Within r2SCAN+rVV10, AtBr$_2$Y$_2$ (C2/m, monoclinic) is found to have an Y 4d PDOS per atom integrated over occupied states of 1.9, a band center ε_4d − E$_{VBM}$ of occupied Y states of -2.21 eV, an At 6p PDOS per atom integrated over occupied states of 5.2, a band center ε_6p − E$_{VBM}$ of occupied At states of -3.66 eV, a Br 4p PDOS per atom integrated over occupied states of 5.4 and a band center ε_4p − E$_{VBM}$ of occupied Br states of -4.98 eV. Within r2SCAN+U, CoO$_6$TeZn (P$\bar{3}$1c, trigonal) is found to have a paramagnetic Curie temperature θ$_p$ of -25 K. Within DFT-r2SCAN, Ge$_2$PdPtTi$_2$ (Pm, monoclinic) is found to have an enthalpy of formation of -0.82 eV/atom. Within r2SCAN+rVV10 shifted to the HSE06 gap, Na3ErCl6 (P21/c) (remark: 4f levels left out) is found to have a direct absorption onset at α = 1 μm⁻¹ of 6.91 eV, a calculated offset of the absorption onset above the band gap of 0.11 eV, a direct absorption onset at α = 10 μm⁻¹ of 6.97 eV, a coefficient of direct absorption for 589 nm light of 0.00 per μm and a photovoltaic efficiency limit of a 0.5 μm film from direct optical transitions of 0.0 %.